First-principles data

VMo2IrO8 (Imm2), at 10 GPa / r²SCAN / N(E) within ~0.4 eV of EF 0.322 states/eV per atom
Si6CGe5 (P3m1), at 6 GPa / GFN1-xTB (tight binding) / N(E) within ~0.4 eV of EF 0.101 states/eV per atom
InAg3O2 (Pmma) / WC / N(E) within ~0.4 eV of EF 0.188 states/eV per atom
MnFe2CoNi8 (Pmm2), +1.2% uniaxial strain along [010] / RPBE / N(E) within ~0.4 eV of EF 0.790 states/eV per atom / spin polarisation in the vicinity of the Fermi level -41.53 % / maximum spin magnetic moment on a single atom 3.389 μB